Calculated properties

According to r²SCAN, cobalt copper antimonide (CoCuSb) (No. 129) has a states at the Fermi level of 0.35 per eV per atom.

According to r²SCAN, NaHg2AlF8 (C2/m) has a distance to the next valence band of 0.21 eV.

At the r²SCAN level, Pt5Cu7 (C222) shows a reflectance (450 nm) of 61 %, a reflectance (550 nm) of 66 %, a reflectance (633 nm) of 69 % and a reflectance (650 nm) of 70 %.

At the r²SCAN level, the La-In-Bi compound La6InBi (No. 123) shows a log moment slope with log volume of 11.2 and a hydrostatic bulk modulus of 39.7 GPa.

According to r²SCAN, MoFeNiPt (I-4m2) has a site moments (Mo) of -0.47 μB, a site moments (Fe) of 2.83 μB and a site moments (Ni) of 0.29 μB.

According to r²SCAN+U, zinc molybdenum fluoride (ZnMoF5) (No. 14) has a shear modulus of 19.3 GPa, a Young's modulus of 42.9 GPa, a Poisson ratio of 0.11, a density of 4.46 g/cm³, a hydrostatic bulk modulus of 13.9 GPa and a universal anisotropy index of 2.9.

At the HSE level, potassium thallium protactinium telluride (K3TlPa2Te6) (No. 12) shows a theoretical band gap of 1.35 eV.

According to r²SCAN+rVV10, C12H12Eu2O16 (No. 2) has a bulk over shear modulus of 2.20, a longitudinal sound speed of 4.49 km/s, a transverse sound speed of 2.39 km/s, a mean sound speed of 2.67 km/s, a Debye temperature of 366 K and a minimum lattice thermal conductivity of 1.1 W/(m K).